Simulation summary

Crystal; Symmetry; System; Functional; Remark; Result
KIn2F7; Cmmm; -; vdW-DF2; doubtful; hole mass (harmonic mean over directions) 4.498 m_e
In6TeS3Se2; P3m1; substitutional arsenic impurity at the sulfur site (site 2 of 3), 1 in 9; r²SCAN+D3(BJ); -; "lattice constant a 4.022 Å; lattice constant c 24.72 Å; mean distance from the doped site to its 3 nearest neighbours 2.603 Å; change in volume per atom -0.192 %"
In2Al5As5Sb2; Cm; substitutional lead impurity at the indium site (site 2 of 2), 1 in 6; rev-vdW-DF2; doubtful: it includes the strain energy of another functional's geometry; substitution energy 1.19 eV
ScZr4In5; P4/mmm; (101) surface, 9.3 Å film; DFT-r2SCAN; -; work function 3.69 eV
Ag2Zn2InGa; Pm; -; DFT-r2SCAN; -; volume 17.7 Å³/atom
NbMo11Al4; Amm2; neutral vacant molybdenum site (site 5 of 6), 32-atom cell; rev-vdW-DF2; -; density of states within about 0.4 eV of the Fermi level 0.592 states/eV per atom
Mn2Co3Ge(10-10); P-3m1; 6.9 Å film; DFT-r2SCAN; doubtful: it includes the strain energy of another functional's geometry; surface energy 2.52 J/m2
SrCaY4S8; R3m; neutral oxygen interstitial, 28-atom cell, from the pure elements; DFT-HSE06; doubtful: it includes the strain energy of another functional's geometry; formation energy -1.01 eV